Calculated properties

## chalcopyrite ZnGeP<sub>2</sub>, (110) surface plane
r2SCAN+rVV10 results
ionization energy: 5.56 eV

## As<sub>4</sub>S<sub>6</sub> [Fd-3m], (111) surface plane
r2SCAN+rVV10 results
surface energy σ: 0.07 J m⁻²